Computed values

Within r2SCAN, the (101̄0) surface plane of Mn₃LaGe₂ (space group P6₃/mmc, #194) (film thickness 3.5 Å) is found to have a surface energy of 1.28 J/m2. The (110) surface of PtAuAgZn (space group P4mm) (8.1 Å film) was studied in PBEsol, where its surface energy equals 1.46 J/m2. The (100) surface plane of Al₂AuBaGe (space group I4mm, #107) (film thickness 11.1 Å) was studied in r2SCAN+SOC, where its surface energy equals 0.87 J/m2. Within r2SCAN, the (100) surface plane of RuThSi₃ (space group I4mm, #107) (film thickness 8.4 Å) is found to have a surface energy of 1.52 J/m2.